Computed values

We ran r²SCAN+D3(BJ) on Ti2GaN [P63/mmc] (+2.25% uniaxial strain along [0001], other dimensions held) and found that its density of states N(E) averaged over approximately E<sub>F</sub> ± 0.2 eV is 0.399 states/eV per atom, its strain energy per atom is 6.153 meV atom⁻¹ and its uniaxial stress (tension positive) is 6.755 GPa.
When monoclinic VCaRbI<sub>2</sub>Cl<sub>4</sub> [No. 5] (collinear AFM, moments changing sign from one (001) plane to the next) is calculated with WC, the largest on-site spin moment is 1.999 μ_B.